Simulation summary

HSE06 on r²SCAN geometries gives an O atom (bonded to 1 In and 3 Zn; 3.95 Å from the defect) at interstitial H (charge +1; as a hydroxyl; nearest metals Zn at 2.3 Å, Zn at 2.4 Å, In at 2.6 Å, In at 2.8 Å and In at 2.9 Å) in a-In-Zn-O (cation ratio In:Zn = 1:3) (remark: such values missed their lab check; a learned potential made the glass) a ¹⁷O quadrupolar coupling constant C_Q of 2.16 MHz.

RPBE//r²SCAN+rVV10 predicts that the reaction Hf(tfac)4* → Hf vacancy + Hf(tfac)4(g) (tfac = trifluoroacetylacetonate) at a top Hf atom (originally bonded to 6 F; already out on the surface, 6.3 Å from its lattice site) on fluorinated (-111) surface of monoclinic HfO2 with 18.3 F atoms per nm² (rebuilt surface structure, A_cell = 1.31 nm²) (remark: not checked against measurements; crowded by its periodic images; includes a rearrangement of the surface; the surface has many rebuilt forms, and lower ones may exist; the surface is metastable, as it has a lower form) has an E_des of the etch product of -1.42 eV.

LAK ΔSCF on r²SCAN geometries predicts that an O atom (of a hydroxyl; neighbours Ga at 1.86 Å (which has 4 O), In at 2.21 Å (6 O); H at 1.027 Å; 1.03 Å from the defect) at interstitial H (charge -1; as a hydroxyl; nearest metals Ga at 2.3 Å, Zn at 2.6 Å, In at 2.7 Å, Ga at 2.7 Å and Ga at 3.0 Å) in In-Ga-Zn oxide (amorphous, 3:2:1 metal atomic ratio) (remark: a learned potential made the glass; it may ionize in a larger cell; metals trap two of the electrons, and in HSE06 such forms are almost never as stable as charge +1; without the cell's charged background, about 0.2 eV higher per unit of positive charge) has an O 1s core-level binding energy shift relative to the O average in the defect-free film of 1.22 eV.

transition-state theory on r²SCAN+rVV10 predicts that the reaction Si-H* + VOCl3 → Si-VOCl2* + HCl (ligand exchange on a hydrogen-ended surface) on H-terminated Si(100)-(2×1) with one H per dimer atom (surface supercell of 1.18 nm²) (remark: not checked against measurements) has a log10 of the reaction rate per free site in s⁻¹ from the gas at 1 Torr and 100 °C of -12.1, a log10 of the reaction rate per free site in s⁻¹ from the gas at 1 Torr and 200 °C of -9.2, a log10 of the reaction rate per free site in s⁻¹ from the gas at 1 Torr and 300 °C of -7.3, a log10 of the reaction rate per free site in s⁻¹ from the gas at 1 Torr and 400 °C of -5.9, a log10 of the surface reaction rate constant in s⁻¹, starting from the adsorbed state, at 100 °C of -5.0 and a log10 of the surface reaction rate constant in s⁻¹, starting from the adsorbed state, at 200 °C of -1.3.

r²SCAN predicts that an F-containing As vacancy near the interface of Al2O3 on an As-terminated In0.5Ga0.5As(001) surface (1.1 Å into the In0.5Ga0.5As from its upper (001) interface with Al2O3, arsenic-terminated (interface 1)) (remark: one site in one model; not checked against measurements) has a passivation reaction energy Er (products minus reactants) using F2 molecules as the reference, with the Fermi level halfway between the In0.5Ga0.5As band edges of -4.84 eV and a passivation reaction energy (negative if exothermic) from HF, releasing 1/2 H2, Fermi level at mid-gap of In0.5Ga0.5As of -2.03 eV.

r²SCAN predicts that cleavage through a sheet of Ge on Ru sites in the (0001) plane of hexagonal Ru in P63/mmc (Ge at the cleaved surface after relaxation, Ge areal density 3.95 nm⁻², i.e. 1 per 4 in-plane primitive cells, uncharged cell, interlayer spacing 2.13 Å at the cut) (remark: r2SCAN probably overstates the clean faces' magnetism) has a vacuum work function (of the face with Ge) of 4.7 eV.

RPBE//r²SCAN+rVV10 gives the reaction O-H* + CoCp2 → O-Co(C5H5)* + CpH (first ligand exchange) on hydroxylated m-HfO2(-111), OH_t = 2.3 nm⁻² and OH_br = 2.3 nm⁻² (t = terminal, br = bridging) (surface supercell of 1.31 nm²) (remark: not checked against measurements) an adsorption energy before reaction (negative if bound) of 0.26 eV, a ΔE_rxn from the separated reactants to the separated products, at the most favourable site found of 0.78 eV and an energy of reaction from isolated reactants to adsorbed products, before any product desorbs of 1.30 eV.

r²SCAN-D4/SMD//B3LYP-D4 predicts that H3O⁺-mediated hydrolytic cleavage of the Si–Si bond in the silicon model cluster Si(SiH3)2F-SiH3 in aqueous acid (with 3 extra explicit water molecules and 1 M etchant, via an associative route) (remark: this method missed its lab check; a structure keeps a stray imaginary mode; probably too high, as the hydronium must stay beside the bond) has a free energy of the adduct intermediate relative to the isolated reactants at 25 °C of 98.0 kJ mol⁻¹.